Simulation summary

formula	space group	method	volume [Å³ per atom]
Al2ZrSr2BaO9	P-3m1, no. 164	MACE-MPA-0 (machine-learned potential)	12.7